DFT results

compound & system & theory & remark & result \\
\hline
Ru(0001) with one hcp-bound O atom per four top-layer Ru atoms (2×2 periodicity) & C atom (bonded to 2 H, N and C; C-N 1.40 Å, C-C 1.52 Å; one of 3 alike) of intact adsorbed Hf(NEt2)4, adsorbed at an areal density of 0.57/nm² & PBEsol ΔSCF on r2SCAN+rVV10 geometries & its lab check passed, but had no case like this & E$_B$(C 1s) (E$_F$ = 0, calibrated to one experimental line) 285.13 eV \\
amorphous InGaZnO4 & O atom (bonded to 1 In, 1 Ga and 1 Zn; 3.02 Å from the defect) at interstitial H (charge -1; as H on metal; nearest metals In at 1.8 Å, In at 2.2 Å, Zn at 2.4 Å, Ga at 3.1 Å and Ga at 3.3 Å) & LAK on r2SCAN geometries & such values missed their lab check; a learned potential made the glass; usually not the lowest form at this charge; includes a lasting rearrangement of the glass & nuclear quadrupole coupling constant C_Q of ¹⁷O 4.86 MHz \\
conversion of adsorbed CHCCHCHCHCC and adsorbed oxygen into adsorbed CCCHCHCHCC and adsorbed OH on Rh(100) & - & r2SCAN+rVV10//rev-vdW-DF2 & not checked against measurements & surface reaction energy ΔE, each adsorbate in its own cell 0.21 eV \\
clean Cu$_2$O(111) & C atom (in C4H10AlO; bonded to H, O and 2 C) of reacted AlMe2(OiPr) (split into C4H10AlO (on Cu and O) and CH3 (on O)), adsorbed at an areal density of 0.81/nm² & PBEsol ΔSCF on r2SCAN+rVV10 geometries & not checked against measurements; another termination may be more stable; the surface is metastable, as it has a lower form; includes a rearrangement of the slab; other products may be lower & C 1s core-level shift (CLS) referenced to the C atom with H, O and 2 C neighbors in gas-phase Al(CH3)2(OiPr) -0.15 eV \\